WC run on (101̄0) Mg₅In surface (space group #155), 6.3 Å film (remark: doubtful: it includes the strain energy of another functional's geometry) finished: E_surf = 0.85 J/m²
HSE06 hybrid DFT run on Nb₂Te (space group #12), I substitutional on Te (site 2 of 2), 1 in 12 finished: substitutional energy = 1.27 eV
HSE06 hybrid DFT run on (001) LaRhIn₂ surface (space group #63), 15.8 Å film (remark: doubtful: it includes the strain energy of another functional's geometry) finished: E_surf = 1.20 J/m²
r2SCAN+D3(BJ) run on (010) NaC surface (space group #71), 10.8 Å film finished: conduction band minimum below the vacuum level = 1.83 eV